[r2SCAN+rVV10 shifted to the HSE06 gap] tetragonal Ba8Sb4OF2 (I4/mmm, no. 139): computed onset above band gap = 0.28 eV, onset of direct absorption at 10 per μm = 2.38 eV, direct absorption at 589 nm = 5.8 per μm, efficiency of an ideal solar cell 0.5 μm thick by direct absorption = 24.8 %
[DFT (r2SCAN)] Pd12Pt5Au (C2/m): site moments (Au) = 0.06 μB